Ba4 Ga3 Mg1 in Pmm2; r2SCAN; resistivity times mean free path along worst axis: 69.3 ×10⁻¹⁶ Ω m²
Ca2 Sr7 in P3̄1m; r2SCAN; resistivity times mean free path along worst axis: 168 ×10⁻¹⁶ Ω m²; spin polarisation of current: -65 %
Ba2 Zn1 in Cmc2₁; r2SCAN; resistivity times mean free path along worst axis: 140 ×10⁻¹⁶ Ω m²
Ag1 Sr3 in P4/mmm; r2SCAN; resistivity times mean free path along worst axis: 60.8 ×10⁻¹⁶ Ω m²
Au1 Cs4 O1 Rb2 in Cm; r2SCAN; resistivity times mean free path along worst axis: 146 ×10⁻¹⁶ Ω m²; spin polarisation of current: -6 %
Al2 Y3 in P4₂/mnm; r2SCAN; resistivity times mean free path along worst axis: 67.5 ×10⁻¹⁶ Ω m²
Ba4 Pt1 Rh1 in C2/c; r²SCAN+rVV10; resistivity times mean free path along worst axis: 66.4 ×10⁻¹⁶ Ω m²
La2 N3 V1 in C2/c; r2SCAN; resistivity times mean free path along worst axis: 108 ×10⁻¹⁶ Ω m²
Fe1 N2 Sr1 in P2₁/c; r2SCAN; resistivity times mean free path along worst axis: 598 ×10⁻¹⁶ Ω m²; spin polarisation of current: -17 %
cerium antimonide in P4/mmm; r²SCAN+rVV10; resistivity times mean free path along worst axis: 40.3 ×10⁻¹⁶ Ω m²
Ba2Ca3Pd2 in C2/m; r2SCAN; resistivity times mean free path along worst axis: 47.9 ×10⁻¹⁶ Ω m²
C2 Y3 in P3̄m1; r²SCAN+rVV10; resistivity times mean free path along worst axis: 302 ×10⁻¹⁶ Ω m²
Ba3 Pt1 in Cmmm; r²SCAN+rVV10; resistivity times mean free path along worst axis: 70.3 ×10⁻¹⁶ Ω m²
Li2AgNpSe4 in P2/m; r2SCAN; resistivity times mean free path along worst axis: 74.5 ×10⁻¹⁶ Ω m²
Ba4 Ga2 O1 in P2₁/m; r²SCAN+rVV10; resistivity times mean free path along worst axis: 65.6 ×10⁻¹⁶ Ω m²; spin polarisation of current: -7 %
Ga3 Sn1 Y4 in Imm2; r2SCAN; resistivity times mean free path along worst axis: 64.8 ×10⁻¹⁶ Ω m²; spin polarisation of current: 0.0 %
Pd1 S8 V4 in I4̄m2; r2SCAN; resistivity times mean free path along worst axis: 99.7 ×10⁻¹⁶ Ω m²; spin polarisation of current: -68 %
C2 Mg1 Sc4 Se1 in P6̄m2; r2SCAN; resistivity times mean free path along worst axis: 914 ×10⁻¹⁶ Ω m²
Ge2 La2 N1 Y2 in I4/mmm; r2SCAN; resistivity times mean free path along worst axis: 478 ×10⁻¹⁶ Ω m²
P1 Sn1 Sr4 in P4/mmm; r2SCAN; resistivity times mean free path along worst axis: 143 ×10⁻¹⁶ Ω m²